Calculated properties

Within HSE06, tetragonal Na2Nb2O5Cl2 in I4/mmm, tetragonal is found to have a theoretical minimum vertical gap between the valence and conduction bands of 3.55 eV and a theoretical electronic band gap Eg with SOC included of 2.87 eV.

trigonal Ce2AsON in P3m1, trigonal was studied in r2SCAN, where its magnitude of the O quadrupole coupling constant equals 0.557 MHz, its highest ν_NQR(O) equals 0.167 MHz, its principal EFG component Vzz at the N site equals -0.70 ×10²¹ V/m², its ηQ(N) equals 0.00, its magnitude of the N quadrupole coupling constant equals 0.348 MHz and its highest ν_NQR(N) equals 0.261 MHz.

Within r2SCAN, monoclinic Mg4RhGa intermetallic in C2/c, monoclinic is found to have an imaginary part of the interband dielectric function at 3 eV of 8.8 and an imaginary part of the interband dielectric function at 5 eV of 3.0.

Within r2SCAN+U shifted to the HSE06 gap, tetragonal zinc manganese tin oxide ZnMnSnO4 in P4122, tetragonal is found to have a refractive index n (λ → ∞) of 1.96, an electronic part of the relative permittivity (εel) of 3.85, a n(589 nm) of 2.03, a birefringence Δn at long wavelengths of 0.002, a refractive-index anisotropy at 589 nm of 0.015 and a direct absorption edge (α = 1 μm⁻¹) of 2.66 eV.

YNiRuGe2 in I-4m2 was studied in r2SCAN, where its volume-normalized absorption cross section of a small nanosphere in water (400–700 nm) equals 18 μm²/μm³ and its volume-normalized absorption cross section of a small nanosphere in water (700–1350 nm) equals 6.0 μm²/μm³.

Within r2SCAN+rVV10, orthorhombic calcium bismuth phosphide Ca3BiP in Pnma, orthorhombic is found to have an electron density-of-states effective mass of 0.35 mₑ, an effective density of states in the conduction band at 300 K of 5.1e+18 per cm³, an energy separation to the next conduction band of 0.00 eV, a hole effective mass mp* of 0.64 mₑ, a density-of-states mass md* for holes of 0.72 mₑ and a NV (300 K) of 1.5e+19 per cm³.

triclinic cesium plutonium tin bromide CsPuSn2Br8 in P-1, triclinic was studied in r2SCAN+rVV10, where its energy separation to the next valence band of the same spin equals 0.11 eV and its energy offset to the valence-band maximum of the other spin channel equals 0.82 eV.

Within r2SCAN, NaAc(SO4)2 in P-1 is found to have an O 2p orbital occupancy per atom of 4.8 and a centre of gravity of the occupied O 2p states with respect to the top of the valence band of -2.65 eV.

Within HSE06, cuspidine-type Sr4Si2O7F2 is found to have a theoretical minimum vertical gap between the valence and conduction bands of 6.13 eV and a theoretical electronic band gap Eg with SOC included of 6.08 eV.

Li2FeF5 in Cmcm was studied in HSE06, where its theoretical E_gap equals 5.09 eV.

monoclinic Au3InAl intermetallic in P21/m, monoclinic was studied in r2SCAN, where its volume-normalized absorption cross section of a small nanosphere in water (400–700 nm) equals 12 μm²/μm³ and its volume-normalized absorption cross section of a small nanosphere in water (700–1350 nm) equals 2.3 μm²/μm³.

Within r2SCAN+rVV10, CsAuPuTe3 in P21/m is found to have a principal EFG component Vzz at the Cs site of 3.72 ×10²¹ V/m², a ηQ(Cs) of 0.36, a magnitude of the Cs quadrupole coupling constant of 0.309 MHz and a highest ν_NQR(Cs) of 0.065 MHz.